DFT results

When a (221)-oriented Al4 O12 Zr3 surface (P4/nbm, No. 125) is calculated with r2SCAN, the VBM depth below vacuum is 6.87 eV.
We ran r2SCAN on the (211) surface of GaZr2TaO8 (P-1) and found that its VBM depth below vacuum is 7.43 eV.
We ran r2SCAN+rVV10 on a (001)-oriented tetragonal bismuth oxychloride surface (P4/nmm, No. 129) and found that its VBM depth below vacuum is 7.77 eV.
We ran r2SCAN+rVV10 on a (102)-oriented Al1 Be2 Cu1 Te4 surface (I-42m, No. 121) and found that its VBM depth below vacuum is 5.15 eV.
We ran r2SCAN+rVV10 on a (010)-oriented Al6 Sb4 Te3 surface (Cc, No. 9) and found that its VBM depth below vacuum is 5.42 eV.
When a (20-1)-oriented monoclinic gadolinium oxide surface (C2/m, No. 12) is calculated with r2SCAN, the VBM depth below vacuum is 6.09 eV.
When a (010)-oriented O9 Sn3 W2 surface (P21/c, No. 14) is calculated with r2SCAN, the VBM depth below vacuum is 7.23 eV.
When a (001)-oriented Al2 K1 Na1 Sb8 surface (P21/m, No. 11) is calculated with r2SCAN+rVV10, the VBM depth below vacuum is 4.35 eV.
When a (110)-oriented Al2 Ge1 Te1 surface (I-42d, No. 122) is calculated with r2SCAN+rVV10, the VBM depth below vacuum is 5.05 eV.
We ran r2SCAN on a (010)-oriented O4 Sn1 Zr1 surface (Cmmm, No. 65) and found that its VBM depth below vacuum is 7.68 eV.
When a (0001)-oriented Cd1 O6 Sn2 Sr1 surface (R-3, No. 148) is calculated with r2SCAN, the VBM depth below vacuum is 6.45 eV.
When a (001)-oriented Cu1 Li1 Te1 surface (I-4c2, No. 120) is calculated with r2SCAN, the VBM depth below vacuum is 4.45 eV.
When the (001) surface of TlPO3 (thallium metaphosphate) (P-421c, No. 114) is calculated with r2SCAN, the VBM depth below vacuum is 6.56 eV.
We ran r2SCAN on a (110)-oriented Ca2 Cr1 O12 Re2 surface (Pba2, No. 32) (nonmagnetic calculation) and found that its VBM depth below vacuum is 7.33 eV.
When a (11-2)-oriented Ca4 O20 Si4 Ti3 Zr1 surface (P-1, No. 2) is calculated with r2SCAN, the VBM depth below vacuum is 6.69 eV.
When a (10-2)-oriented As1 Li1 Ni1 O4 surface (P2/c, No. 13) is calculated with r2SCAN+U, the VBM depth below vacuum is 6.70 eV.